* Ag1 Cu2 Ir1 in Pmmm, cell parameters taken from Ru₂IrAg: HSE06 calculated energy band gap 0.0 eV
* Ag1 Bi1 S1 Se1 in P3m1, cell parameters taken from YAgSeS: rMS-RPBEl calculated energy band gap 0.3 eV
* Br1 H3 Si1 in Cmc2₁, at 2 gigapascals: PBE0 calculated energy band gap 6.5 eV
* solid hydrogen peroxide (HO): DD-r²SCANH calculated energy band gap 10.5 eV
* Cu1 O6 Sc3 in P1̄, -1.5% equibiaxial strain in (010): HSE06 calculated energy band gap 2.4 eV
* Hg1 Pb4 S5 in R3̄m: revPBE0 calculated energy band gap 1.7 eV
* S2 Se2 Te1 Zn5 in R3m, +3% equibiaxial strain in (101̄0): r2SCAN calculated energy band gap 0.4 eV
* Nb1 Se4 W1 in P2/m, cell parameters taken from NbWS₄: PBEsol calculated energy band gap 0.0 eV